First-principles data

Crystal	System	Functional	Remark	Result
MoTe2	two-dimensional (2D) nanosheet, bilayer, 180° twist, Te above a hollow site	HSE06@PBE	-	calculated electronic band gap 1.49 eV
WSeTe	two-dimensional (2D) nanosheet	rev-vdW-DF2	doubtful	E_vac − E_VBM 5.51 eV